Computed values

At the r²SCAN level, BaCa2Zr2O7 in Cmc21 shows a formation energy from the elements of -3.49 eV per atom. According to r²SCAN, KNaC2 in No. 198 has a formation energy from the elements of 0.20 eV per atom.